Within DD-r²SCAN, substitutional Cr on the Si site in zinc-blende SiGe (ordered alloy, ground-state structure in each charge state) (remark: not checked against measurements) is found to have a lowest eigenvalue of the elastic dipole tensor in charge state -1, with the Fermi level at the VBM (positive for lattice expansion) of -0.5 eV, a middle principal elastic dipole moment at charge -1, Fermi level at VBM (sign convention: positive expands the crystal) of 0.3 eV and a P_max(q = -1, EF = E_VBM), largest eigenvalue of the elastic dipole tensor (positive = expansion) of 8.5 eV.
Within DFT (r2SCAN), an O atom (bonded to 1 In, 1 Ga and 2 Zn; 3.02 Å from the defect) at interstitial H (charge -1; as H on metal; nearest metals Zn at 1.6 Å, Zn at 1.7 Å, Zn at 2.5 Å, Zn at 2.9 Å and Zn at 3.1 Å) in reduced-density amorphous InGaZnO4 (ρ = 5.53 g cm⁻³) (remark: not checked against measurements; a learned potential made the glass; usually not the lowest form at this charge; includes a lasting rearrangement of the glass; without the cell's charged background, about 0.2 eV higher per unit of positive charge; with the core hole its sign may differ) is found to have an initial-state O 1s binding energy relative to the average for oxygen in the defect-free film of -0.03 eV and an initial-state contribution to the O 1s binding energy shift, referenced to the same atom with no defect present of 0.01 eV.